r²SCAN run on Co3PtGa4 (P4/mmm, no. 123), (201) surface finished: workfunction = 4.84 eV
r²SCAN run on Fe4CoNi2 (R-3m, no. 166), (10-17) surface finished: workfunction = 4.83 eV
r²SCAN run on Pd2AgHg (I4/mmm, no. 139), (213) surface finished: workfunction = 4.57 eV
r²SCAN run on Co2AlSi2 (P-3m1, no. 164), (01-11) surface, no spin finished: workfunction = 4.68 eV
r2SCAN+D4 run on ZrTe2Se (P2_1/m, no. 11), (001) surface finished: workfunction = 5.00 eV
r2SCAN+rVV10 run on Sn3Sb4 (R-3m, no. 166), (10-17) surface finished: workfunction = 4.38 eV
r2SCAN+rVV10 run on Li3SnGe2 (I4_1/a, no. 88), (100) surface finished: workfunction = 3.76 eV
r²SCAN run on Pd5Al3 (Pbam, no. 55), (201) surface finished: workfunction = 4.80 eV
r²SCAN run on YNbB4 (P6/mmm, no. 191), (0001) surface finished: workfunction = 3.41 eV
r²SCAN run on NaCl-type scandium(II) oxide, (100) surface finished: workfunction = 2.15 eV
r²SCAN run on CuPS (Pnma, no. 62), (010) surface finished: workfunction = 5.28 eV
r²SCAN run on TiPt2Zn (Fm-3m), (110) surface finished: workfunction = 4.63 eV
r²SCAN run on La6In2B (Fm-3m), (331) surface finished: workfunction = 2.80 eV
r²SCAN run on Heusler Co2FeGa, (110) surface finished: workfunction = 4.69 eV
r2SCAN+rVV10 run on Ta3C (Immm, no. 71), (103) surface finished: workfunction = 4.13 eV
r²SCAN run on Nb9Ge2Sb (P-3c1), (10-14) surface finished: workfunction = 3.78 eV
r²SCAN run on TiW7 (P4/mmm, no. 123), (113) surface finished: workfunction = 4.42 eV
r²SCAN run on potassium bismuthate (R-3c, no. 167), (01-12) surface finished: workfunction = 5.41 eV
r²SCAN run on Cu2Au (Cmmm, no. 65), (151) surface finished: workfunction = 4.82 eV
r²SCAN run on Co5Pt2 (C2/m, no. 12), (111) surface finished: workfunction = 4.63 eV
r²SCAN run on MnFeCo4GaSi (P4/mmm, no. 123), (111) surface finished: workfunction = 4.30 eV
r²SCAN run on cobalt(IV) oxide (Pnma, no. 62), (110) surface finished: workfunction = 7.18 eV
r²SCAN run on Ti6C5 (C2/m, no. 12), (131) surface finished: workfunction = 3.95 eV
r²SCAN run on ErPtGa5 (P4/mmm, no. 123), (101) surface finished: workfunction = 3.74 eV